Calculations on the reaction Sn-O + NH3 → Sn-NH2 + H-O of one molecule with one Sn-O bond in amorphous SnO2 (at one 2.06 Å bond picked as typical, with the attacked Sn bonded to 5 O, and the leaving O to 3 Sn at angles of 119° and 131° to the bond, in the product) with r²SCAN+rVV10 (remark: a learned potential made the glass; other bonds change too) yield a net Bader charge of the tin atom under attack of 2.52 e, a leaving O Bader charge of -1.33 e, a Bader charge on the N atom of the molecule of -1.33 e and a Bader charge on the transferred H atom of 0.64 e.